DFT results

* ordered BaAl2Si1.5Ge0.5 (space group C222), substitutional Sb on the Si site (SbSi) (5-fold site), 1 in 9: SevenNet-0 (machine-learned potential) (remark: doubtful: it relaxed to a cell whose proportions differ from the given one's by over 8%) energy of substitution -0.2 eV